When the Mg1 S2 Zn1 (010) surface [No. 62] (t_film = 5.5 Å) is calculated with HSE, the mean distance to the nearest neighbour is 2.310 Å, the distance between the film's outermost nuclei is 3.938 Å and the shortest distance between two atoms is 2.203 Å.
When the (100) surface of Pd5Sn [C2/m] (8.3 Å film) is calculated with r2SCAN+SOC (remark: doubtful: it includes the strain energy of another functional's geometry), the surface energy is 1.61 J/m².
When Fe3 Ni2 Pd1 Pt3 [No. 8] is calculated with PBEsol+DMFT, the largest lasting moment of a d shell in the paramagnet is 2.753 μB and the largest instantaneous moment of a d shell is 2.925 μB.
When the In4 Sn5 (010) surface [No. 12] (t_film = 9.6 Å) is calculated with GGA-PBEsol, the surface energy is 0.47 J/m².